When SnZr4C2Se (P-6m2) is calculated with HSE03, the theoretical band gap is 0.00 eV.
When CdGa2 (I4/mmm) is calculated with HSE06 (remark: doubtful: it relaxed to a cell whose proportions differ from the given one's by over 8%), the elastic constant C44 is 4.06 GPa.
When Si3Ge6C (R3m) (uniaxial strain ε = -1% along [0001]) is calculated with GFN1-xTB (tight binding), the density of states within about 0.2 eV of the Fermi level is 0.112 states/eV per atom.
We ran r²SCAN on C4H12Cl2CoN20 (P4nc) (at a pressure of 8 GPa) (remark: doubtful) and found that its mean electron effective mass is 8.58 m_e.
We ran PBEsol on Pd7Ge3Si (P-6m2) and found that its volume is 15.1 Å³/atom.
When CuBa2O3 (Immm) ((001)-plane biaxial strain: +3.6%) is calculated with PBEsol, the volume is 17.3 Å³/atom.
We ran PBEsol+DMFT on GaMnMo4Se8 (F-43m) ((111)-plane biaxial strain: -1%) and found that its largest lasting moment of a d shell in the paramagnet is 3.256 μB and its largest instantaneous moment of a d shell is 3.424 μB.
We ran r²SCAN on GaBAs2 (P-4m2) and found that its volume is 18.0 Å³/atom.